Simulation summary

With rev-vdW-DF2, we obtain for atomic hydrogen on the nickel/silicon-terminated (111) face of NiSi precovered with silicon at 7.8 atoms/nm² (1.16 nm² surface supercell) (remark: the surface itself rearranges) a smallest bond length between H of the adsorbate and Si of the surface of 1.51 angstrom.